4H-SiC [P63mc, hexagonal], W incorporated on the Si sublattice, 4H polytype, charge +1, spin 1/2, on the quasi-cubic site of Si, about Cs symmetry, nucleus: Si with 4 C at 1.87 to 1.90 Å, 3.09 Å from the atom with the most spin by hybrid DFT (HSE06) => ∫(ρ↑ − ρ↓) dV over the atom's Voronoi cell 0.022 electrons, site-projected net spin of s character (PAW sphere) 0.008 electrons, PAW-sphere p spin population of the atom 0.011 electrons, d-projected spin magnetization within the atom's PAW sphere 0.002 electrons
monoclinic HfO2 [P21/c, monoclinic], Mo incorporated on the Hf sublattice, charge +1, spin 1/2, about C1 symmetry, nucleus: Hf with 7 O at 2.03 to 2.24 Å, 3.29 Å from the atom with the most spin by hybrid DFT (HSE06) => ∫(ρ↑ − ρ↓) dV over the atom's Voronoi cell 0.001 electrons
low quartz (SiO2), Au incorporated on the Si sublattice, charge 0, spin 1/2, about C1 symmetry, nucleus: Si with 4 O at 1.60 to 1.65 Å, 4.81 Å from the atom with the most spin by r2SCAN on HSE06 geometries => ∫(ρ↑ − ρ↓) dV over the atom's Voronoi cell -0.002 electrons
diamond cubic Si [Fd-3m, cubic], Re interstitial, charge 0, spin 1/2, about D2 symmetry, nucleus: Si with 4 Si at 2.35 to 2.36 Å, 5.95 Å from the atom with the most spin, mean of 4 alike by r2SCAN on HSE06 geometries (remark: sensitive to the k-mesh) => ∫(ρ↑ − ρ↓) dV over the atom's Voronoi cell 0.011 electrons
β-Si3N4, P-O pair (P_Si–O_N), charge +1, spin 1/2, on the N site with 3 Si at a mean 1.73 Å, about Cs symmetry, nucleus: Si with 4 N at 1.72 to 1.78 Å, 3.07 Å from the atom with the most spin, mean of 2 alike by hybrid DFT (HSE06) (remark: this charge is never the stable one) => ∫(ρ↑ − ρ↓) dV over the atom's Voronoi cell 0.008 electrons, site-projected net spin of s character (PAW sphere) 0.001 electrons, PAW-sphere p spin population of the atom 0.002 electrons, d-projected spin magnetization within the atom's PAW sphere 0.002 electrons